{"compound": "dissociation of adsorbed SiH2I2 into adsorbed SiH2I and I on the F-covered, Si-terminated Mo3Si(110) surface (14.8 F nm⁻²)", "system": "surface cell area 1.35 nm²", "method": "optB88-vdW//rev-vdW-DF2", "remark": "the same calculation in rev-vdW-DF2 missed its lab check on clean surfaces' barriers; the surface itself rearranges; the layer rearranges into a lower form than its reference; an adsorbed state may be short-lived; it may split as it lands; the layer has a lower arrangement that the search missed; counts from the reactant's rearranged layer; the top may be too high, as its layer is in a higher form than the reactant's; may include a further rebuilding of the surface; only an estimate, as no saddle converged", "activation barrier from the adsorbed reactant [eV]": 2.56}
{"compound": "reaction SiH4* → SiH3* + H* on Si-terminated MnP-type RhSi(011) (axes b < a < c) precovered with 4.4 CH2CHCH2 per nm²", "system": "surface cell area 1.58 nm²", "method": "rev-vdW-DF2", "remark": "this method missed its lab check on clean surfaces' barriers; the saddle has no imaginary mode on a rigid slab; the saddle is mainly another motion than the bond's breaking", "activation barrier from the adsorbed reactant [eV]": 0.77, "reverse activation barrier from the separately adsorbed products [eV]": 1.71, "energy of the transition state relative to the gas-phase reactant [eV]": 0.53}
{"compound": "reaction Ru(C2H5)Cp(CO)2* → RuCp(CO)2* + C2H5* on Ru(0001) precovered with 10.1 O per nm²", "system": "surface cell area 1.59 nm²", "method": "rev-vdW-DF2", "remark": "this method missed its lab check on clean surfaces' barriers", "activation barrier from the adsorbed reactant [eV]": 0.92}
{"compound": "elementary step CHCCHCHC* + * → CHCHC* + CHC* on Ir(100)", "method": "rev-vdW-DF2", "remark": "this method missed its lab check", "activation barrier from the adsorbed reactant [eV]": 1.71}
{"compound": "cleavage of CH3CH2CH* into CH3CH2C* + H* on a D0₂₃ ZrAl3(110) slab terminated by Al", "method": "optB88-vdW//rev-vdW-DF2", "remark": "the same calculation in rev-vdW-DF2 missed its lab check", "activation barrier from the adsorbed reactant [eV]": 1.16}
{"compound": "the reaction Ti(CH3)Cl3* → Ti(CH3)Cl2* + Cl* on Al-terminated Al3Ti(110) precovered with 7.1 CH3 per nm²", "system": "1.4 nm² cell", "method": "optB88-vdW//rev-vdW-DF2", "remark": "the same calculation in rev-vdW-DF2 missed its lab check on clean surfaces' barriers; an adsorbed state may be short-lived; the layer has a lower arrangement that the search missed; the surface itself rearranges; the layer rearranges into a higher form than its reference, and a lower one may exist; the search may have missed a lower arrangement of the layer; the layer is metastable; a lower path may have been missed; only an estimate, as no saddle converged", "activation barrier from the adsorbed reactant [eV]": 1.72}
{"compound": "surface step chd* → cyclo[CH2CHCHCHCHCH]* + H* on the Mo(110) surface carrying 10.7 preadsorbed O per nm²", "system": "1.12 nm² cell, chd: 1,3-cyclohexadiene", "method": "RPBE//rev-vdW-DF2", "remark": "the layer rearranges into a higher form than its reference, and a lower one may exist; the layer has a lower arrangement that the search missed", "activation barrier from the adsorbed reactant [eV]": 0.47}
{"compound": "Si2H6(ads) → SiH3SiH2(ads) + H(ads) on Si-terminated CoSi2(111), iPr-amd-precovered at 1.3 nm⁻²", "system": "1.49 nm² cell, iPr-amd: N,N'-diisopropylacetamidinate", "method": "optB88-vdW//rev-vdW-DF2", "remark": "the same calculation in rev-vdW-DF2 missed its lab check on clean surfaces' barriers", "activation barrier from the adsorbed reactant [eV]": 0.72, "reverse activation barrier from the separately adsorbed products [eV]": 1.42, "energy of the transition state relative to the gas-phase reactant [eV]": 0.27}